r2SCAN+rVV10 gives a free-standing ZrO2 slab (parent phase: polar orthorhombic Pca21, orientation: (011), cation layers: 8) (polar axis [001], (1×2) surface cell of 76 Å² with 1 × (F⁻ adsorbed on the P+ surface, F substituted for O on the P− surface)) (remark: not checked against measurements; it may have no barrier to the lower form; only metastable; the k-mesh can miss a band edge) an electron affinity χ of the positively poled surface, referenced to the bulk conduction band minimum of 2.88 eV.

r2SCAN+rVV10 gives a free-standing (100) film of 6 cation layers cut from antipolar orthorhombic (Pbca) Hf0.5Zr0.5O2 (indexed on a 10.0 × 5.2 × 5.1 Å cell, Hf and Zr in alternate planes, with 2 NH3 taken up on each face per 27 Å² cell) (remark: not checked against measurements; sensitive to the arrangement of H; the k-mesh can miss a band edge) an EA (bulk band edge, mean of both faces) of 0.15 eV.